Crystal; Symmetry; Case; Theory; Remark; Result
nickel monoaluminide; Pm-3m, #221; yttrium diffusion via vacancies, begun from Y on an Ni site and an Ni vacancy, lowest pair configuration with Y relocated to an Al site; RPBE on r2SCAN geometries; "the same calculation in r2SCAN missed its lab check; may not be converged with the cell's size; an upper bound"; activation energy of diffusion at a fixed vacancy concentration 1.95 eV
cubic diamond (carbon); -; substitutional sodium, -2 charge state, S = 1/2, near-C3v symmetry; r2SCAN on HSE06 geometries; -; "combined contribution of all carbon atoms to the net spin magnetisation 0.95 electrons; combined contribution of all sodium atoms to the net spin magnetisation 0.05 electrons"
bare Nb(110) following oxygen adsorption, 6.5 × 10¹⁴ cm⁻² O added; -; reaction H2O(g) → O(surface) + H2(g), lateral cell area of 0.92 nm²; r2SCAN+rVV10; this method missed its lab check; average reaction energy from zero to this coverage -2.70 eV
diamond-cubic germanium; Fd-3m, #227; substitutional nickel, ground-state structure at each charge state q; DD-r2SCAN; the spin is unsure; "relaxation volume ΔV_rel of the 0 charge state -7.3 Å^3; (dE_f/dε_∥)_min over orientations, (001) biaxial strain, tension positive, q = 0 28 meV/%; maximum dE_f/dε over defect orientations for biaxial tensile strain in the (001) plane, charge state 0 75 meV/%; lowest slope of formation energy vs. tensile strain among defect orientations, uniaxial stress along [110], charge 0 14 meV/%; strain derivative of the defect formation energy for uniaxial stress along [110] (tensile strain positive), charge state 0, maximum over defect orientations 37 meV/%"
the aqueous cleavage of the Si-C bond of SiF3-C2H5 (a cluster model of a low-k film, as made or after a plasma) by HF2⁻; -; 3 further explicit waters, etchant at 1 mol/L, associative path; LC-ωPBE-D3(BJ)/SMD//B3LYP-D4; this method missed its lab check; "Δ‡G at 25 °C (greatest increase from the reactants or any preceding local minimum) 121.0 kJ mol⁻¹; log₁₀(k_TST/s⁻¹) per bond (25 °C, [etchant] = 1 M) -8.4"
a free-standing (100) film of 6 cation layers cut from antipolar orthorhombic (Pbca) Hf0.5Zr0.5O2; -; indexed on a 10.0 × 5.2 × 5.1 Å cell, Hf and Zr in alternate planes, with 2 HCl taken up on each face per 27 Å² cell; r2SCAN+rVV10; not checked against measurements; "surface energy (mean of both faces, relative to the crystal and free HCl at 0 K) -0.2 J/m2; energy measured from the monoclinic (P21/c) bulk and a reservoir of free HCl at 0 K -45.4 meV per cation; bulk energy difference ΔE, parent phase minus monoclinic (P21/c) phase 21.6 meV per cation"
monoclinic (P21/c) ZrO2 with Mg on 3.12% of the cation sites, compensating vacancies on 1.56% of the O sites and uncompensated vacancies on 1.56% of the O sites; -; stress-free, one quasi-random Zr31MgO62 cell; r2SCAN+rVV10; -; "unit-cell angle β 99.2 deg; average volume per cation 34.98 Å^3"
decomposition of surface-bound SiBr3Cl to surface-bound SiBr3 and Cl on Si-terminated ZrSi2(021) (c < a < b); -; -; rev-vdW-DF2; not checked against measurements; reaction energy at infinite separation of the adsorbed species -1.74 eV
Si dangling bond (backed by three C) with N in place of the Si near the interface of SiO2 on the polar faces of 4H-SiC (model 3); -; 0.7 Å deep in 4H-SiC, interface 1, Si-face (0001) 4H-SiC/SiO2; DFT-r2SCAN; "one site in one model; one charge is only metastable; the same calculation in HSE06 missed its lab check"; "E(0/-1) − EV in terms of the 4H-SiC valence band edge 2.63 eV; E(-1/-2) − EV in terms of the 4H-SiC valence band edge 3.10 eV"
m-hafnium dioxide; -; technetium at the hafnium position, charge -2, spin 1/2, about C1 symmetry, nucleus: Hf with 7 O at 2.00 to 2.25 Å, 3.28 Å from the atom with the most spin; DFT-HSE06; "hardly checked against measurements for such a metal; the isotropic part lacks core polarization"; "A_iso(¹⁷⁷Hf) 6.20 MHz; axial part (A∥ − A_iso)/2 of the ¹⁷⁷Hf hyperfine tensor 0.26 MHz"
gaseous BMe2(dmae); -; name: (2-dimethylaminoethoxy)dimethylborane; G0W0@ωB97X-D3(BJ)//ωB97X-D3(BJ); -; "EB of occupied level 1 (numbered from the HOMO, degenerate levels grouped) 8.9 eV; EB of occupied level 2 (numbered from the HOMO, degenerate levels grouped) 10.4 eV; EB of occupied level 3 (numbered from the HOMO, degenerate levels grouped) 10.8 eV; EB of occupied level 4 (numbered from the HOMO, degenerate levels grouped) 11.0 eV; EB of occupied level 5 (numbered from the HOMO, degenerate levels grouped) 12.5 eV; EB of occupied level 6 (numbered from the HOMO, degenerate levels grouped) 12.9 eV"
reaction Sc(MeCp)3* → Sc(cyclo[C(CH2)CHCHCHCH])(MeCp)2* + H* on Al/Sc-terminated Al3Sc(111) precovered with 10.3 Sc per nm²; -; simulation cell of 2.03 nm² in the surface plane; r2SCAN+rVV10//rev-vdW-DF2; "the same calculation in rev-vdW-DF2 missed its lab check on clean surfaces' barriers; the surface itself rearranges; only an estimate, as no saddle converged; a reactant or product has no intact minimum"; transition-state level on the energy profile, with the gas-phase reactant as zero -3.83 eV